one bromine atom on free-standing monolayer hexagonal BN with a six-atom pore (one missing hexagon)
functional: RPBE-D3(0) on r2SCAN+rVV10 geometries
remark: barely checked against measurements
binding energy (at its deepest site, against the free atom, positive if bound): 3.23 eV
energy relative to ½ Br2 (at its deepest site): -2.11 eV
energy relative to an adatom on the pristine sheet (at its deepest site): -2.75 eV

one Hf atom on free-standing monolayer 1H-MoSe2 with a vacancy of one Mo and all its six Se neighbours
functional: RPBE on r2SCAN+rVV10 geometries
remark: the same calculation in r2SCAN+rVV10 missed its lab check; the empty opening is metastable
binding energy (at its deepest site, against the free atom, positive if bound): 8.57 eV
energy relative to the free atom (at the transition state for passing through): -8.13 eV
energy relative to an adatom on the pristine sheet (at its deepest site): -7.10 eV
energy relative to an adatom on the pristine sheet (at the transition state for passing through): -6.66 eV